Computed values

Formula	Space group	System	Functional	Remark	Surface energy [J/m^2]
tetragonal MnFe<sub>2</sub>Co<sub>3</sub>	P4/mmm	(101) facet, 10.7 Å film	DFT-PBEsol	-	3.00
In3Ga4Ge2	P-62m	(10-10) surface, 18.8 Å film	SevenNet-l3i5 (machine-learned potential)	-	0.30
orthorhombic Zn₃SSeTe (100)	No. 44	film thickness 4.0 Å	r2SCAN+D3(BJ)	-	0.44
tetragonal MnIr<sub>4</sub>	I4/m	(001) facet, 7.6 Å film	DFT-PBEsol	not the ground state	3.24
tetragonal LaBiO<sub>2</sub>Te	I4mm	(100) facet, 4.0 Å film	DFT (r2SCAN)	-	0.61
Ag2GeO3	Cmc21	(100) surface, 9.7 Å film	hybrid DFT (HSE06)	-	0.29
Ti4AlC2S	P-6m2	(11-20) surface, 7.8 Å film	DFT-PBEsol	-	2.57
ZrAg2In	Fm-3m	(110) surface, 7.1 Å film	DFT (r2SCAN)	-	1.25